Calculated properties

compound & case & theory & remark & result \\
\hline
stepped H-covered Si(001)-(2×1) with SB steps of the nonrebonded type & reaction BH3(g) + H* → BH2* + H2(g) (exchange with a surface group; the two bonds swap partners) at a surface Si atom at a step's edge, 4.73 nm² surface cell & r2SCAN+rVV10 & not checked against measurements; a higher saddle may lie on the way; the saddle covers only a later part of the step & activation barrier (from the adsorbed state) 0.88 eV; transition-state energy (relative to the separated reactants) 0.04 eV; reverse barrier (from the adsorbed products) 0.15 eV \\
a-SiO2 with 4.1 F/nm² & reaction F* + HfCp(NMe2)3 → NMe2* + Hf(C5H5)F(NMe2)2 (HfCp(NMe2)3 = (cyclopentadienyl)tris(dimethylamido)hafnium), 1.45 nm² supercell & rev-vdW-DF2//r2SCAN+rVV10 & r2SCAN+rVV10 missed its lab check on barriers; a higher saddle may lie on the way; a lower path may exist; one patch of a glass that a learned potential made; the slab has a lower form & activation barrier (from the adsorbed state) -0.04 eV; transition-state energy (relative to the separated reactants) -0.72 eV; largest barrier from a minimum on the path itself 0.09 eV \\
Si0.5Ge0.5(100), with OH on each dimer's Si and H on its Ge, on alternate sides of the row & reaction OH* + BuSH → SBu* + H2O (BuSH = butanethiol), 1.22 nm² supercell & r2SCAN+rVV10 & this method missed its lab check on barriers; one random arrangement of the alloy & activation barrier (from the adsorbed state) 1.36 eV; transition-state energy (relative to the separated reactants) 0.67 eV \\
monoclinic HfO2(-111) ALD starting surface with 2.3 terminal hydroxyls and 2.3 bridging hydroxyls (OH) per nm² & reaction O-H* + HfCp(NMe2)3 → O-Hf(C5H5)(NMe2)2* + HNMe2 (first ligand exchange), 1.31 nm² surface cell & r2SCAN+rVV10 & this method missed its lab check on barriers; a barrierless path may exist; a higher saddle may lie on the way; a lower path may exist & activation barrier (from the adsorbed state) 0.03 eV; transition-state energy (relative to the separated reactants) -1.30 eV \\
(0001)-oriented β-Si3N4 covered by NH2 and NH species at respective areal densities of 6.0 and 6.0 per nm² & etch step (*N)2(*NH)Si(OCH3) + HF(g) + H2O(g) → (*N)2(*NH)SiF + CH3OH(g) + H2O(g) (HF replacing OCH3, with H2O as the proton's relay), 1.50 nm² surface cell & r2SCAN+rVV10 & this method missed its lab check on barriers; a lower path may exist & activation barrier (from the adsorbed state) 1.65 eV; transition-state energy (relative to the separated reactants) 0.30 eV; reverse barrier (from the adsorbed products) 1.78 eV \\
H/Ge(110) & reaction Ge2H6(g) + H* → GeH3* + GeH4(g) (exchange with a surface group; the molecule's Ge atom gives one of its own H atoms to the leaving group, and takes the surface's) at a surface Ge atom, 1.36 nm² surface cell & r2SCAN+rVV10 & not checked against measurements & activation barrier (from the adsorbed state) 1.51 eV; transition-state energy (relative to the separated reactants) 1.26 eV; reverse barrier (from the adsorbed products) 1.63 eV; overall barrier (largest rise from any state to a later one, desorption included) 1.51 eV \\
a-Al2O3 with an OH site density of 7.2 sites/nm² & reaction O-H* + Si2H6 → O-SiH2(SiH3)* + H2, 1.11 nm² supercell & ωB97M-V//r2SCAN+rVV10 & r2SCAN+rVV10 missed its lab check on barriers; includes a surface proton's move; one patch of a glass that a learned potential made; the slab has a lower form & activation barrier (from the adsorbed state) 1.29 eV \\
hydroxylated anatase TiO2(001) surface with 4.7 terminal OH per square nanometre & etch step *Ti + *OH + HF(g) + NH3(g) → *Ti-F + H2O(g) + NH3(g) (HF turning OH into H2O, with NH3 as the proton's relay), 1.28 nm² surface cell & ωB97M-V//r2SCAN+rVV10 & not checked against measurements; a barrierless path may exist; a higher saddle may lie on the way; the saddle covers only a later part of the step & activation barrier (from the start of the path) 0.16 eV; transition-state energy (relative to the separated reactants) -1.49 eV; overall barrier (largest rise from any state to a later one, desorption included) 1.23 eV \\